Calculations on tetragonal Sr2CaInO (P4/mmm, no. 123) with r2SCAN+rVV10 yield an average net Bader charge per Sr atom of 1.30 e, an average net Bader charge per Ca atom of 1.33 e, an average net Bader charge per In atom of -2.35 e and an average net Bader charge per O atom of -1.57 e. Calculations on Ba3Ir2Sn4 (C2/m) with r2SCAN meta-GGA yield an average net Bader charge per Ba atom of 1.21 e, an average net Bader charge per Ir atom of -1.21 e and an average net Bader charge per Sn atom of -0.30 e.